Calculated properties

Compound	System	Method	Remark	E(+2/0) − E_V, with E_V of amorphous In2O3 [eV]
O vacancy in the vicinity of the a-In2O3/a-HfO2 interface	distance from interface 1 into the amorphous In2O3: 0.6 Å	HISS	one site in one model; one charge is only metastable; the glass itself may hold the carrier; includes a wider rearrangement of the stack; a lower structure may be missing; the same calculation in HSE06 missed its lab check	3.54